First-principles data

According to HSE06 ΔSCF on r2SCAN geometries, a F substitutional on O complexed with a missing Sn atom in rutile SnO₂ in No. 136 (charge -3, atom: Sn with 5 O at 1.93 to 2.11 Å and 1 F at 2.08 Å, 2.1 Å from the defect) (remark: such values missed their lab check, which had only other elements) has a Sn 3d core-level shift (CLS) referenced to the ideal bulk crystal of -0.99 eV.
At the PBEsol ΔSCF on r2SCAN geometries level, Sn on Ga's site next to a vacancy of N in wurtzite GaN in P63mc (charge +2, atom: Sn with 3 N at 2.10 to 2.11 Å, part of the defect) (remark: such values missed their lab check, which had only other elements) shows a ΔEB(Sn 3d) relative to Sn_Ga (q = +1) of -0.02 eV.
At the r2SCAN ΔSCF level, Sn on Zr's site in monoclinic ZrO2 in P21/c (charge -2, atom: Sn with 7 O at 2.14 to 2.60 Å, part of the defect) (remark: such values missed their lab check, which had only other elements) shows a ΔEB(Sn 3d) relative to Sn_Zr (q = 0) of -2.23 eV, a Sn 3d BE shift due to initial-state effects, relative to the Sn-on-Zr defect at q = 0 of -2.01 eV and a final-state contribution to the Sn 3d core-level shift relative to Sn on the Zr site in charge state 0 of -0.22 eV.
According to PBEsol ΔSCF on r2SCAN geometries, a Si substitutional on Hf complexed with a Sn substitutional on Hf in monoclinic HfO₂ (charge 0, atom: Sn with 6 O at 2.00 to 2.12 Å, part of the defect) (remark: such values missed their lab check, which had only other elements) has a ΔEB(Sn 3d) relative to Sn_Hf (q = 0) of 0.05 eV.
According to r2SCAN ΔSCF, a Sn substitutional on Ga complexed with a missing Ga atom in InGaZnO₄ in No. 10 (Ga and Zn ordered in rows, charge -2, atom: Sn with 5 O at 1.95 to 2.07 Å, part of the defect) (remark: such values missed their lab check, which had only other elements) has a ΔEB(Sn 3d) relative to Sn_Ga (q = +1) of -1.42 eV, a Sn 3d BE shift due to initial-state effects, relative to the Sn-on-Ga defect at q = +1 of -1.43 eV and a final-state contribution to the Sn 3d core-level shift relative to Sn on the Ga site in charge state +1 of 0.01 eV.
At the r2SCAN ΔSCF level, a missing Sn atom in α-SnO (charge -2, atom: Sn with 4 O at 2.12 to 2.33 Å, 3.5 Å from the defect) (remark: such values missed their lab check, which had only other elements) shows a Sn 3d core-level shift (CLS) referenced to the ideal bulk crystal of -0.64 eV, an initial-state component of the tin 3d XPS chemical shift, referenced to the defect-free host of -0.63 eV and a final-state contribution to the Sn 3d core-level shift relative to the perfect crystal of -0.01 eV.
At the r2SCAN ΔSCF level, Sn on Si's site next to interstitial F in diamond cubic Si in Fd-3m (charge -1, atom: Sn with 4 Si at 2.55 to 2.61 Å, part of the defect) (remark: such values missed their lab check, which had only other elements; one k-point can split like atoms by about 0.3 eV) shows a ΔEB(Sn 3d) relative to Sn_Si (q = 0) of -0.61 eV, a Sn 3d BE shift due to initial-state effects, relative to the Sn-on-Si defect at q = 0 of -0.58 eV and a final-state contribution to the Sn 3d core-level shift relative to Sn on the Si site in charge state 0 of -0.03 eV.
According to PBEsol ΔSCF on r2SCAN geometries, a Sn substitutional on Si complexed with a missing Si atom in α-quartz SiO₂ in No. 154 (charge 0, atom: Sn with 4 O at 1.91 to 2.02 Å, part of the defect) (remark: such values missed their lab check, which had only other elements) has a ΔEB(Sn 3d) relative to Sn_Si (q = 0) of 0.05 eV.